## Gd3 O6 Y1 (space group R-3)
r2SCAN results
calculated density: 7.00 g/cm3
decomposition energy (negative if stable): 15 meV atom⁻¹
crystal binding energy relative to isolated atoms: 7.06 eV atom⁻¹

## AgScTe2 (space group P-421m)
r2SCAN results
calculated density: 6.29 g/cm3
decomposition energy (negative if stable): 21 meV atom⁻¹
crystal binding energy relative to isolated atoms: 3.77 eV atom⁻¹

## S1 Se3 Zn4 (space group I-42m)
r2SCAN+rVV10 results
calculated density: 5.09 g/cm3
decomposition energy (negative if stable): 5 meV atom⁻¹
crystal binding energy relative to isolated atoms: 3.10 eV atom⁻¹

## CaBi4O9 (space group P2/c)
r2SCAN results
calculated density: 8.23 g/cm3
decomposition energy (negative if stable): 26 meV atom⁻¹
crystal binding energy relative to isolated atoms: 4.04 eV atom⁻¹